Computed values

## In6I5Br in C2/m
r2SCAN+rVV10 results
formation energy from the elements: -0.49 eV atom⁻¹